Calculated properties

B3LYP-D4/C-PCM with no outer waters gives [Ru(C2H7NO)(H2O)4]³⁺ in aqueous solution (octahedral, doublet, ligand bound by 1 alcohol OH and 1 amine N, protonated at coordinated alcohol O; ligand, in any protonation state: ethanolamine) a O-H bond length of the most positive H of 0.975 Å, a zero-point energy of 545.2 kJ/mol and a coordination number of Ru of 6.
B3LYP-D4/C-PCM with no outer waters gives aqueous-phase [VCl2(OH)(H2O)3]+ (octahedral, one unpaired electron) a O-H bond length of the most positive H of 0.976 Å, a zero-point energy of 236.2 kJ/mol and a coordination number of V of 6.
B3LYP-D4/C-PCM with no outer waters predicts that aqueous [Ni(C4H2O4)(H2O)5] (octahedral, triplet, ligand bound by 1 carboxyl O; ligand, in any protonation state: maleate) has a O-H bond length of the most positive H of 0.971 Å, a zero-point energy of 485.0 kJ/mol and a coordination number of Ni of 6.
B3LYP-D4/C-PCM with no outer waters gives Zr(NH3)(OH)2(H2O)5²⁺ (aq) (CN 8 dodecahedron, mult. = 1) a O-H bond length of the most positive H of 0.972 Å, a zero-point energy of 496.4 kJ/mol and a coordination number of Zr of 8.